[GGA-PBE] Ca5La2C (No. 166): formation enthalpy = -0.03 eV atom⁻¹
[optB86b-vdW] Ti2AgAl (No. 123): formation enthalpy = -0.17 eV atom⁻¹